Computed values

Within r2SCAN+rVV10, BaCuFTe (space group #129) is found to have a density ρ of 6.39 g cm⁻³, a formation energy ΔEcp relative to the most competing phases of -12 meV/atom and an E_coh of 4.58 eV per atom.
Ga9La2Ru3 (space group #63) was studied in r²SCAN, where its volume equals 17.6 Å3/atom.
Within HSE06, CuHg2InS4 (space group Pmn21) is found to have a theoretical VBM–CBM gap of 0.73 eV.
Within an optimally tuned hybrid (PBE-based, with a spin-orbit correction), ordered AgIn0.5Ga0.5Se2 (space group #82) is found to have a theoretical direct–fundamental bandgap difference (optimally tuned hybrid functional) of 0.00 eV.